* CsBe$_4$As$_3$ in P4/mmm: SevenNet-0 (machine-learned potential) (remark: without LO-TO splitting) highest-frequency Γ mode without LO–TO splitting 471 cm⁻¹
* Ca$_2$Rh in I4/mmm: HSE06 (remark: without LO-TO splitting) highest-frequency Γ mode without LO–TO splitting 226 cm⁻¹